Simulation summary

When Ru(dmbd)(CO)3(ads) → Ru(CH3C(CH2)C(CH2)CH2)(CO)3(ads) + H(ads) on Ru(10-15) bearing 5.9 NH per square nanometre (1.69 nm² cell, dmbd: 2,3-dimethylbutadiene) is calculated with harmonic transition-state theory on rev-vdW-DF2 (remark: this method missed its lab check on clean surfaces' barriers; the barrier may be far too high, as the path may not begin at the reactant's lowest pose; the layer rearranges into a higher form than its reference, and a lower one may exist; the search may have missed a lower arrangement of the layer; may be too fast, as any rise to the separated fragments isn't counted; further bonds break past the saddle), the log10 of the unblocked reaction probability per gas-surface encounter at 300 °C (no blocking by the layer) is 0.0.
When the reaction MoO2(acac)2* → MoO2(acac)* + acac* on Mo(321) precovered with 5.4 CH3 per nm² (1.67 nm² cell, acac: acetylacetonate) is calculated with harmonic transition-state theory on rev-vdW-DF2 (remark: this method missed its lab check on clean surfaces' barriers; the barrier may be far too high, as the path may not begin at the reactant's lowest pose; the layer rearranges into a higher form than its reference, and a lower one may exist; the search may have missed a lower arrangement of the layer; DFT didn't follow the whole path; may be too fast, as any rise to the separated fragments isn't counted), the log10 of the unblocked reaction probability per gas-surface encounter at 300 °C (no blocking by the layer) is 0.0.
When N2H4* → 2 NH2* on Cl-precovered Ir(111) (7.8 Cl/nm²) (1.03 nm² of surface per periodic cell) is calculated with harmonic transition-state theory on rev-vdW-DF2 (remark: this method missed its lab check on clean surfaces' barriers; the search may have missed a lower arrangement of the layer; any barrier to entering the layer is left out; the saddle is mainly another motion than the bond's breaking), the log10 of the unblocked reaction probability per gas-surface encounter at 300 °C (no blocking by the layer) is 0.0.
When the surface reaction CH3CH(CH3)OH_ads → CH3C(CH3)OH_ads + H_ads on Rh(111) with 3.0 × 10¹⁴ cm⁻² of preadsorbed PF3 (simulation cell of 1.01 nm² in the surface plane) is calculated with harmonic transition-state theory on optB88-vdW//rev-vdW-DF2 (remark: the same calculation in rev-vdW-DF2 missed its lab check on clean surfaces' barriers; any barrier to entering the layer is left out; may be too fast, as any rise to the separated fragments isn't counted), the log10 of the unblocked reaction probability per gas-surface encounter at 300 °C (no blocking by the layer) is -1.2.